Computed values

1. amorphous In-Zn mixed oxide with a molar In-to-Zn ratio of 1:1, Zn atom (neighbours O at 1.99, 2.00 and 2.06 Å; H at 1.66 Å; nearest metal Zn at 2.91 Å; 1.66 Å from the defect) at an O vacancy with one H 2.2 Å away (charge -1; as H on metal; the missing O was bonded to 2 In and 1 Zn; the metals nearest to the vacant site are Zn at 1.7 Å, In at 1.7 Å, In at 1.9 Å, Zn at 3.1 Å and Zn at 3.5 Å): HSE06 ΔSCF on r2SCAN geometries (remark: not checked against measurements; a learned potential made the glass; it may ionize in a larger cell; metals trap two of the electrons, and in HSE06 such forms are almost never as stable as charge +1; without the cell's charged background, about 0.2 eV higher per unit of positive charge) ΔBE(Zn 2p) relative to the Zn mean in the defect-free film -0.45 eV
2. amorphous Ga-Zn mixed oxide with a molar Ga-to-Zn ratio of 2:1, Zn atom (with a share of the trapped electrons; neighbours O at 2.05, 2.05 and 2.09 Å; nearest metal Ga at 2.54 Å; 2.11 Å from the defect) at an O vacancy holding one H (charge -1; as H on metal; the missing O was bonded to 2 Ga and 2 Zn; nearest metals Ga at 1.8 Å, Zn at 2.1 Å, Zn at 2.1 Å, Ga at 2.4 Å and Ga at 3.3 Å): LAK ΔSCF on r2SCAN geometries (remark: not checked against measurements; a learned potential made the glass; metals trap two of the electrons; includes a lasting rearrangement of the glass; without the cell's charged background, about 0.2 eV higher per unit of positive charge) ΔBE(Zn 2p) relative to the Zn mean in the defect-free film -0.01 eV
3. a-In–Ga–Zn–O with cation ratio In:Ga:Zn = 5:1:6, Zn atom (neighbours O at 1.86, 1.92, 1.98 and 2.29 Å; nearest metal Zn at 2.70 Å; 2.68 Å from the defect) at an O vacancy (charge +2; the missing O was bonded to 1 In and 2 Zn; nearest metals In at 2.2 Å, Zn at 2.7 Å, Zn at 2.8 Å, Zn at 2.8 Å and Zn at 3.0 Å): LAK ΔSCF on r2SCAN geometries (remark: not checked against measurements; a learned potential made the glass; includes a lasting rearrangement of the glass; without the cell's charged background, about 0.2 eV higher per unit of positive charge) ΔBE(Zn 2p) relative to the Zn mean in the defect-free film 0.47 eV
4. amorphous Ga-Zn mixed oxide with a molar Ga-to-Zn ratio of 1:5, Zn atom (with a share of the trapped electrons; neighbours O at 1.94, 2.07 and 2.16 Å; nearest metal Zn at 2.45 Å; 4.13 Å from the defect) at interstitial H (charge -1; as a hydroxyl; nearest metals Zn at 2.5 Å, Zn at 2.6 Å, Zn at 2.7 Å, Zn at 2.8 Å and Zn at 2.9 Å): r2SCAN ΔSCF (remark: not checked against measurements; a learned potential made the glass; metals trap two of the electrons, and in HSE06 such forms are almost never as stable as charge +1; includes a lasting rearrangement of the glass; without the cell's charged background, about 0.2 eV higher per unit of positive charge) ΔBE(Zn 2p) relative to the Zn mean in the defect-free film 0.12 eV
5. low-density non-crystalline InGaZnO4 (mass density 5.24 g/cm³), metal atom (of those within 4 Å) whose 1s level changes most at interstitial H (charge +1): LAK ΔSCF on r2SCAN geometries (remark: not checked against measurements; a learned potential made the glass; without the cell's charged background, about 0.2 eV higher per unit of positive charge; some sites include a lasting rearrangement of the glass) Zn 2p binding energy minus its mean value in the defect-free film (averaged over 16 Zn sites) 0.33 eV, min. ΔBE(Zn 2p) (16 Zn sites, vs. mean Zn BE of the defect-free film) -0.15 eV, highest Zn 2p core-level shift among 16 Zn sites, relative to the mean Zn 2p binding energy of the defect-free film 0.96 eV, site-averaged Zn 2p CLS in 4-fold oxygen coordination (12 sites, site BE minus mean Zn BE in the defect-free film) 0.25 eV
6. zinc selenide, (v_Se–H_i) defect complex, charge -1, atom: Zn with 1 Zn at 2.44 Å and 3 Se at 2.54 to 2.87 Å, 1.9 Å from the defect: HSE06 ΔSCF on r2SCAN geometries (remark: such values missed their lab check, which had only other elements) Zn 2p core-level shift relative to the perfect crystal -0.87 eV
7. amorphous Ga-Zn mixed oxide with a molar Ga-to-Zn ratio of 1:2, Zn atom (neighbours O at 1.92, 1.95 and 2.06 Å; H at 1.59 Å; nearest metal Zn at 2.82 Å; 1.59 Å from the defect) at interstitial H (charge -1; as H on metal; nearest metals Zn at 1.6 Å, Zn at 1.7 Å, Ga at 2.5 Å, Zn at 2.9 Å and Zn at 2.9 Å): HSE06 ΔSCF on r2SCAN geometries (remark: not checked against measurements; a learned potential made the glass; usually not the lowest form at this charge; includes a lasting rearrangement of the glass; without the cell's charged background, about 0.2 eV higher per unit of positive charge) ΔBE(Zn 2p) relative to the Zn mean in the defect-free film -0.24 eV
8. gallium phosphide, (S_P–Zn_Ga) defect complex, charge 0, atom: Zn with 3 P at 2.33 Å and 1 S at 2.49 Å, part of the defect: HSE06 ΔSCF on r2SCAN geometries (remark: such values missed their lab check, which had only other elements; one k-point can split like atoms by about 0.3 eV) Zn 2p core-level binding energy shift relative to substitutional Zn on the Ga site in charge state -1 0.62 eV